crystal & symmetry & theory & ΔH_f [eV atom⁻¹] \\
\hline
Pb4SSe3 & R3m & r2SCAN meta-GGA & -0.49 \\